BaSrMn2O6 (P-6m2), spins ferromagnetic by PBEsol → magnetization M 0.60 μB per atom
Sr2Cu3O4Cl2 (I4/mmm) by r2SCAN → magnetization M 0.10 μB per atom
cubic nickel germanate (Fd-3m, #227) by r2SCAN → magnetization M 0.00 μB per atom
Ca2Ti2MnO8 (C2/m), +1% biaxial strain in the (001) plane by r²SCANh → magnetization M 0.23 μB per atom